| Crystal | Case | Method | Remark | Result |
|---|---|---|---|---|
| thermal ALD of CoSi on Co/Si-terminated CoSi(100) from CoH(PF3)4, then SiH4 | doses: 10 Pa for 2 s then 100 Pa for 10 s, with 5 s purges | a mean-field microkinetic model on r2SCAN+rVV10//rev-vdW-DF2 (worse than guessing on published processes) | this model missed its lab check; growth from the precursor alone may be false; the slab's lower magnetic state isn't used; no growth of CoSi, with solid SiP favoured; that may be false, as this functional puts deposition too far uphill | net GPC (Co, 400 °C) 0.00 atoms/nm²; net GPC (Si, 400 °C) 0.00 atoms/nm² |
| thermal ALD of CoSi2 on Si-terminated CoSi2(111) from Co(CO)3(NO), then SiCl4, then H2 | doses: 10 Pa for 2 s then 100 Pa for 10 s then 100 Pa for 10 s, with 5 s purges | a mean-field microkinetic model on RPBE//rev-vdW-DF2 (worse than guessing on published processes) | this model missed its lab check; the model has no sink for the precursor's carbon, so any that stays limits growth; no growth of CoSi2; that may be false, as this functional puts deposition too far uphill | net GPC (Co, 100 °C) 0.00 atoms/nm²; net GPC (Si, 100 °C) 0.00 atoms/nm²; net GPC (Co, 200 °C) 0.00 atoms/nm²; net GPC (Si, 200 °C) 0.00 atoms/nm²; net GPC (Co, 300 °C) 0.00 atoms/nm²; net GPC (Si, 300 °C) 0.00 atoms/nm² |